First-principles data

| formula | symmetry | case | theory | remark | result |
|---|---|---|---|---|---|
| InSr3Zn | Cmcm, No. 63 | - | PBEsol | - | lattice constant a 5.645 Å; lattice constant b 21.65 Å; lattice constant c 5.638 Å; density 4.271 g/cm³; mean distance to the nearest neighbour 3.368 Å; shortest distance between two atoms 3.350 Å |
| BiMg2O6Rh | R3, No. 146 | neutral native magnesium interstitial, 40-atom cell | r²SCAN | - | largest shift of a host atom 0.413 Å |
| BRu | I4_1md, No. 109 | - | HSE06 | - | density of states within about 0.2 eV of the Fermi level 0.393 states/eV per atom; mean Fermi velocity 4.733 10⁵ m/s |
| Mg2Pt4AlGa3 | Fmm2 | - | PET-MAD-S 1.6 (machine-learned potential) | - | shear modulus (Hill average) 34.63 GPa; Young's modulus (Hill average) 94.32 GPa; highest zone-centre vibration of the computed cell 365.7 cm⁻¹; energy of mixing from MgPt2Ga2 and MgPt2Al2 in the Pmmn structure 1.763 meV/atom; Poisson's ratio (Hill average) 0.362; longitudinal speed of sound in a polycrystal 3.897 km/s |
| CuRh5 | P4/mmm, No. 123 | - | PBEsol | - | density of states within about 0.2 eV of the Fermi level 1.303 states/eV per atom |
| P2TiW | P-3m1, No. 164 | - | PBEsol | - | elastic Debye temperature 537.2 K |
| SrHBr2 | Pm | - | PBEsol | - | formation energy -1.72 eV/atom |
| NOZr3(0001) | R-3, No. 148 | 5.2 Å film | r²SCAN | - | work function 4.39 eV |
| BaPbZr2O6 | R3 | - | HSE06 | doubtful | mean electron effective mass 4.39 m_e |
| Al3As4In4P3 | P1, No. 1 | neutral phosphorus-site vacancy (site 3 of 3), 42-atom cell | r²SCAN | - | mean outward shift of the defect site's first shell of neighbours -0.278 Å; largest shift of a host atom 0.412 Å |
| Mg2GaSbN4 | Pmn21 | Hg substituting for Ga, 1 in 4 | r²SCAN | - | lattice constant a 6.668 Å; lattice constant b 5.914 Å; lattice constant c 5.361 Å; mean distance from the doped site to its 4 nearest neighbours 2.266 Å; change in volume per atom 2.948 % |
| Au2CuTi(110) | P4/mmm, No. 123 | 6.3 Å film | BEEF-vdW | - | density of states within about 0.2 eV of the Fermi level 0.656 states/eV per atom; spin polarisation near the Fermi level 34.85 %; largest spin moment on one atom 0.792 μB |